Simulation summary

compound	case	theory	remark	initial-state ΔBE(In 1s) vs. the In mean in the defect-free film [eV]	initial-state indium 1s core-electron binding energy minus that of the same atom without the defect [eV]
In-Ga-Zn oxide (amorphous, 3:1:2 metal atomic ratio)	In atom (bonded to 5 O; to 6 O without the defect; 2.20 Å from the defect) at an O vacancy (charge +2; the missing O was bonded to 3 In; nearest metals In at 2.1 Å, In at 2.2 Å, In at 2.6 Å, In at 2.7 Å and Zn at 3.6 Å)	r2SCAN meta-GGA	not checked against measurements; a learned potential made the glass; without the cell's charged background, about 0.2 eV higher per unit of positive charge; with the core hole its sign may differ	0.55	0.30
In-Ga-Zn oxide (amorphous, 4:1:1 metal atomic ratio)	In atom (bonded to 6 O; to 5 O without the defect; 2.34 Å from the defect) at interstitial H (charge -1; as a hydroxyl; nearest metals In at 2.3 Å, Zn at 2.4 Å, In at 2.5 Å, Zn at 2.5 Å and In at 2.7 Å)	r2SCAN meta-GGA	not checked against measurements; a learned potential made the glass; it may ionize in a larger cell; metals trap two of the electrons, and in HSE06 such forms are almost never as stable as charge +1; without the cell's charged background, about 0.2 eV higher per unit of positive charge; with the core hole its sign may differ	-0.18	-0.05
In-Ga-Zn oxide (amorphous, 1:1:2 metal atomic ratio)	In atom (bonded to 6 O; 2.58 Å from the defect) at interstitial H (charge +1; as a hydroxyl; nearest metals Zn at 2.2 Å, Zn at 2.5 Å, In at 2.6 Å, In at 2.8 Å and In at 2.8 Å)	r2SCAN meta-GGA	not checked against measurements; a learned potential made the glass; without the cell's charged background, about 0.2 eV higher per unit of positive charge; with the core hole its sign may differ	-0.03	0.15
a-InGaZnO4 (low density, 5.24 g/cc)	In atom (with a share of the trapped electrons; neighbours O at 2.15, 2.26 and 2.30 Å; nearest metal In at 2.97 Å; 2.27 Å from the defect) at an O vacancy holding one H (charge -1; as H on metal; the missing O was bonded to 2 In and 2 Zn; nearest metals Zn at 2.1 Å, In at 2.2 Å, In at 2.3 Å, Zn at 2.3 Å and Ga at 3.4 Å)	r2SCAN meta-GGA	not checked against measurements; a learned potential made the glass; it may ionize in a larger cell; metals trap two of the electrons, and in HSE06 such forms are almost never as stable as charge +1; without the cell's charged background, about 0.2 eV higher per unit of positive charge; with the core hole its sign may differ	0.40	-0.12
In-Ga-Zn oxide (amorphous, 2:1:1 metal atomic ratio)	In atom (neighbours O at 2.07, 2.10, 2.15, 2.19 and 2.40 Å; nearest metal Zn at 3.31 Å; 3.0 Å from the defect) at interstitial H (charge +1; as a hydroxyl; nearest metals Zn at 2.3 Å, Zn at 2.3 Å, In at 2.6 Å, Ga at 2.8 Å and In at 3.0 Å)	r2SCAN meta-GGA	not checked against measurements; a learned potential made the glass; without the cell's charged background, about 0.2 eV higher per unit of positive charge; with the core hole its sign may differ	0.67	0.38
In-Ga-Zn oxide (amorphous, 10:1:1 metal atomic ratio)	In atom (bonded to 4 O; 3.67 Å from the defect) at an O vacancy holding one H (charge -1; as H on metal; the missing O was bonded to 4 In; nearest metals In at 1.7 Å, In at 1.9 Å, In at 2.2 Å, In at 3.1 Å and In at 3.7 Å)	r2SCAN meta-GGA	not checked against measurements; a learned potential made the glass; it may ionize in a larger cell; metals trap two of the electrons, and in HSE06 such forms are almost never as stable as charge +1; without the cell's charged background, about 0.2 eV higher per unit of positive charge; with the core hole its sign may differ	0.15	0.10
In-Ga-Zn oxide (amorphous, 1:2:1 metal atomic ratio)	In atom (bonded to 5 O and 1 H; to 5 O without the defect; 1.90 Å from the defect) at an O vacancy holding one H (charge +1; as H on metal; the missing O was bonded to 1 In and 2 Ga; nearest metals Ga at 1.9 Å, In at 2.0 Å, Ga at 2.9 Å, In at 3.1 Å and Zn at 3.3 Å)	r2SCAN meta-GGA	not checked against measurements; a learned potential made the glass; includes a lasting rearrangement of the glass; without the cell's charged background, about 0.2 eV higher per unit of positive charge; with the core hole its sign may differ	0.48	0.07
In-Ga-Zn oxide (amorphous, 5:1:3 metal atomic ratio)	In atom (bonded to 6 O; 3.05 Å from the defect) at interstitial H (charge +1; as a hydroxyl; nearest metals Zn at 2.4 Å, In at 2.5 Å, In at 2.8 Å, In at 3.0 Å and In at 3.1 Å)	r2SCAN meta-GGA	not checked against measurements; a learned potential made the glass; without the cell's charged background, about 0.2 eV higher per unit of positive charge; with the core hole its sign may differ	0.03	0.07
amorphous InZnO_x (In/Zn = 5/1)	In atom (bonded to 5 O and 1 H; to 6 O without the defect; 1.87 Å from the defect) at an O vacancy holding two H (charge 0; as two H on metals; the missing O was bonded to 4 In and 1 Zn; nearest metals Zn at 1.7 Å, In at 2.4 Å, In at 2.6 Å, In at 2.7 Å and In at 2.7 Å)	r2SCAN meta-GGA	not checked against measurements; a learned potential made the glass; with the core hole its sign may differ	0.39	0.29
In2O3 in the amorphous phase	In atom (bonded to 6 O; to 5 O without the defect; 3.59 Å from the defect) at an O vacancy (charge 0; the missing O was bonded to 4 In; nearest metals In at 1.6 Å, In at 1.8 Å, In at 2.2 Å, In at 2.5 Å and In at 3.6 Å)	r2SCAN meta-GGA	not checked against measurements; a learned potential made the glass; with the core hole its sign may differ	-0.13	-0.27
In-Ga-Zn oxide (amorphous, 2:1:2 metal atomic ratio)	In atom (bonded to 6 O; 3.41 Å from the defect) at interstitial H (charge +1; as a hydroxyl; nearest metals Ga at 2.3 Å, Zn at 2.5 Å, In at 2.5 Å, Ga at 2.6 Å and Zn at 2.9 Å)	r2SCAN meta-GGA	not checked against measurements; a learned potential made the glass; without the cell's charged background, about 0.2 eV higher per unit of positive charge; with the core hole its sign may differ	0.10	0.06
amorphous InZnO_x (In/Zn = 2/1)	In atom (bonded to 6 O; 3.30 Å from the defect) at interstitial H (charge -1; as a hydroxyl; nearest metals Zn at 2.3 Å, Zn at 2.5 Å, In at 2.7 Å, In at 2.9 Å and In at 2.9 Å)	r2SCAN meta-GGA	not checked against measurements; a learned potential made the glass; it may ionize in a larger cell; metals trap two of the electrons, and in HSE06 such forms are almost never as stable as charge +1; includes a lasting rearrangement of the glass; without the cell's charged background, about 0.2 eV higher per unit of positive charge; with the core hole its sign may differ	0.23	0.13